Calculated properties

[linear response in r2SCAN] PtZnGe [P42/mmc]: electron-phonon coupling λ in r2SCAN = 0.86